Simulation summary

Zr₅NbC₆ in C2/m, (0 1 0) slab, 9.8 Å slab
functional: r2SCAN+SOC
density of states within about 0.2 eV of the Fermi level: 0.307 states/eV per atom

RbKZrCl₆ in I-4
functional: PBEsol
bulk modulus: 11 GPa

BaIrPtO₆ in P312, neutral interstitial platinum (Ptᵢ), 27-atom supercell
functional: LAK
net spin moment of the cell: 5 μB
largest spin moment on one atom: 0.934 μB

TeSe₃O in P1, bismuth-for-selenium substitution (BiSe) (site 4 of 6), substituted fraction x = 1/18
functional: r2SCAN
lattice constant a: 4.401 Å
lattice constant b: 6.280 Å
lattice constant c: 10.22 Å
mean distance from the doped site to its 2 nearest neighbours: 2.995 Å
change in volume per atom: -2.548 %

Pd₆NiCu in P4/mmm, aluminum-for-nickel substitution (AlNi), substituted fraction x = 1/4
functional: SOGGA11
remark: doubtful: it includes the strain energy of another functional's geometry
substitution energy: -2.59 eV

TaWSe₃Te in P3m1, niobium-for-tantalum substitution (NbTa) (next to 3 Se and 3 Te), substituted fraction x = 1/8
functional: rev-vdW-DF2
remark: doubtful: the cells may differ in a second way, such as a distortion that only some of them made, so their differences needn't come from the stated change
density of states within about 0.4 eV of the Fermi level: 0.407 states/eV per atom

Ti₃VC₂N₂ in P4/mmm, niobium-for-vanadium substitution (Nb(V)), substituted fraction x = 1/4
functional: r2SCAN
substitution energy: -0.24 eV

Zr6FeBi2 in P31m, neutral Zr-on-Bi antisite, 27-atom cell, from the pure elements
functional: PET-MAD-S 1.6 (machine-learned potential)
formation energy: 1.92 eV

CaIrPtSi₂ in P4/nmm, (1 0 0) slab, 8.2 Å slab
functional: HSE06
remark: doubtful: it includes the strain energy of another functional's geometry
surface energy: 1.60 J/m²

MgZn₂NiO₄ in Cmmm
functional: PBEsol+U
largest spin moment on one atom: 1.743 μB
energy of mixing from Mg3NiO4 and Zn3NiO4 in the Cmmm structure: -4.191 meV/atom

alpha-cristobalite SiO2 in P41212, Pd substituting for Si, 1 in 8
functional: MACE-MPA-0 (machine-learned potential)
remark: doubtful
substitution energy: 10.46 eV

MgPb3S3Se in P1, neutral Pb vacancy (site 2 of 3), 32-atom cell, from the pure elements
functional: PBEsol
formation energy: 2.17 eV

Y₃NiIn₂Ga₃ in P-62m, (10-10) slab, 18.4 Å slab
functional: HSE06
density of states within about 0.2 eV of the Fermi level: 0.367 states/eV per atom

CsSnFBr₂ in P2₁/m
functional: HSE06
lattice constant a: 8.744 Å
lattice constant b: 4.468 Å
lattice constant c: 8.877 Å
density: 4.317 g/cm³
mean distance to the nearest neighbour: 2.637 Å
β of the conventional cell: 107.3 °

MgP₂ in Cmce, tin-for-phosphorus substitution (SnP) (4-fold site), substituted fraction x = 1/24
functional: MACE-MPA-0 (machine-learned potential)
substitution energy: 0.88 eV

Pd₂NiAu in R-3m, (10-10) slab, 5.6 Å slab
functional: PBEsol
work function: 5.10 eV

InNbO4 in P2/c, Ag substituting for In, 12.5% Ag
functional: HSE06
remark: doubtful: the cells may differ in a second way, such as a distortion that only some of them made, so their differences needn't come from the stated change
theoretical widest gap near the Fermi level: 2.571 eV
theoretical gap between filled and empty levels: 1.931 eV

Nb₂Fe in I4/mcm, cobalt-for-iron substitution (CoFe), substituted fraction x = 1/8
functional: LDA
density of states within about 0.4 eV of the Fermi level: 1.159 states/eV per atom

Cu2HgSiS4 in Pmn21, Mn substituting for Hg, 1 in 4
functional: PBEsol
theoretical widest gap near the Fermi level: 0.661 eV
theoretical gap between filled and empty levels: 0.661 eV

β-ZnMoO₄
functional: r2SCAN
theoretical band gap: 2.53 eV
expt.: band gap 3.22 eV (wolframite)

MgTe in P4₂/mnm
functional: PET-MAD-S 1.6+D3(BJ) (machine-learned potential)
remark: doubtful: the cell is unstable against strain in DFT
elastic constant C44: 9.64 GPa
Poisson's ratio (Hill average): 0.397

Ba₄Mg₂RhCu in P-6m2, gold-for-copper substitution (AuCu), substituted fraction x = 1/4
functional: MACE-MPA-0 (machine-learned potential)
substitution energy: -1.53 eV

MgHg₄Te₅ in Cm, neutral tellurium vacancy (VTe) (site 2 of 5), 30-atom supercell
functional: HSE03
theoretical widest gap near the Fermi level: 0.968 eV
theoretical gap between filled and empty levels: 0.968 eV

Sn₃Si₅ in P-4m2, gallium-for-tin substitution (GaSn) (site 2 of 2), substituted fraction x = 1/12
functional: r2SCAN
substitution energy: -0.06 eV

MgZn3W4O16 in P2, N substituting for O (site 8 of 8), 1 in 32
functional: r2SCAN
net spin moment of the cell: 1 μB
largest spin moment on one atom: 0.626 μB

CaScCuSe3 in P21/m, (010) surface, 7.7 Å film
functional: r2SCAN+D3(BJ)
ionization energy: 5.19 eV

Pd₂MnTe₄ in I4₁/amd, antimony-for-tellurium substitution (SbTe), substituted fraction x = 1/16
functional: PBEsol
lattice constant a: 7.834 Å
lattice constant c: 11.05 Å
mean distance from the doped site to its 4 nearest neighbours: 2.651 Å
change in volume per atom: -0.058 %

Sr2Pt6BP in R-3m
functional: r2SCAN
density of states within about 0.4 eV of the Fermi level: 0.348 states/eV per atom

triclinic CaGe₂O₅, hafnium-for-calcium substitution (HfCa), substituted fraction x = 1/4
functional: PET-OMAD-S (machine-learned potential)
substitution energy: 1.29 eV

YSnSe₂O in P4/nmm
functional: HSE06+D3(BJ)
density of states within about 0.4 eV of the Fermi level: 0.117 states/eV per atom

CoC₄N₂H₄Cl₂, neutral carbon vacancy (VC) in a sheet, 26-atom supercell
functional: r2SCAN
remark: doubtful
theoretical widest gap near the Fermi level: 0.905 eV
theoretical gap between filled and empty levels: 0.905 eV

VCo₃Ni₄ in I4/mmm, (1 0 0) slab, 8.6 Å slab
functional: BEEF-vdW
remark: doubtful
work function: 4.75 eV